First-principles data

Within DFT-r2SCAN, the (021) surface of Na$_{2}$SrCl$_{4}$ in Cmcm is found to have a surface energy γ of 0.29 J m⁻².
Ag3SbO4 in P41 was studied in DFT-r2SCAN, where its net magnetic moment μ equals 0.00 μB per atom.
Within DFT-HSE06, CuInGeSe$_{4}$ in I-4 is found to have a κ$_{ph}$ at 300 K along the most thermally conductive direction, from the BTE at the HSE06 level of 6.61 W/mK.
The (211) surface of Mn3Ru13 in Amm2 was studied in DFT-r2SCAN, where its surface energy γ equals 2.72 J m⁻².
ScSe2 in C2/m was studied in G0W0@r2SCAN (with r2SCAN's spin-orbit coupling added), where its minimum vertical band gap from one-shot GW with spin-orbit coupling equals 2.04 eV and its lowest direct bandgap relative to the fundamental bandgap (one-shot GW with spin-orbit interaction) equals 0.73 eV.
Sc$_{6}$WO$_{12}$ in R-3 (temperature: 300) was studied in Boltzmann equation in PET-MAD, on a structure that the potential relaxed and DFT didn't, where its average lattice thermal conductivity at 300 K from the Boltzmann transport equation with a machine-learned potential equals 5.23 W/mK, its phonon thermal conductivity in the direction of highest conductivity at 300 K from Boltzmann transport calculations with an ML potential equals 6.70 W/mK, its min. principal κ$_{L}$ (300 K, BTE, MLIP) equals 4.49 W/mK, its anisotropy factor κ$_{lat}$(max)/κ$_{lat}$(min) at T = 300 K from the BTE with MLIP force constants equals 1.49, its Tr(κ$_{L}$)/3 of the isotope-pure crystal at 300 K from the phonon Boltzmann equation with an ML interatomic potential equals 5.23 W/mK and its phonon ⟨Γ/ω⟩ at 300 K (MLIP, BTE) equals 2.69 %.
Within DFT-r2SCAN, KSrNb2O6 in P4/mmm is found to have an ω$_{p}$,a of 3.74 eV, a b-axis plasma frequency of 3.74 eV and a plasma frequency along the c axis of 3.64 eV.
The (100) surface of AuTl$_{8}$ in I4/mmm was studied in DFT-r2SCAN, where its surface energy γ equals 0.28 J m⁻².
Within Boltzmann equation in r2SCAN+rVV10, MgCd$_{2}$Se$_{3}$ in Imm2 is found to have an off-diagonal fraction κ$_{OD}$/κ$_{L}$ at 300 K (BTE, r2SCAN) of 1.63 %, a ratio of maximum to minimum directional lattice thermal conductivity at 300 K from the Boltzmann transport equation with the r2SCAN functional of 1.35, a lowest directional κ$_{L}$ at 300 K (r2SCAN, phonon BTE) of 4.18 W/mK, an average phonon broadening relative to mode frequency at 300 K from the BTE with the r2SCAN functional of 1.76 % and an isotropic average of the lattice thermal conductivity tensor at 300 K (Boltzmann transport, r2SCAN meta-GGA) of 4.94 W/mK.
BiScSe in Pnma was studied in DFT-HSE06 (remark: without spin-orbit coupling), where its calculated bandgap equals 0.20 eV.
Within HSE06, on the structure from r2SCAN+U, ordered inverse spinel Mn$_{2}$TiO$_{4}$ is found to have an electronic contribution to the dielectric constant of 4.57.
Within r2SCAN+U, Tl$_{2}$Mn$_{3}$F$_{8}$ in C2/m is found to have a mass density of 5.24 g cm⁻³ and a ΔE vs. competing phases of 56 meV atom⁻¹.
Within DFT-r2SCAN, the (101) surface of Pd$_{2}$Zn in Pnma is found to have a workfunction of 4.65 eV.
Within DD-RSH-CAM with spin-orbit coupling, ordered PbZr$_{0.75}$Ti$_{0.25}$O$_{3}$ in I4mm is found to have a calculated bandgap of 3.50 eV.
CaGe3Se4 in R3m was studied in r2SCAN+rVV10, where its calculated lowest direct bandgap equals 0.87 eV.
BaSr2Zn4 in Immm was studied in DFT-r2SCAN, where its bulk elastic modulus equals 28 GPa.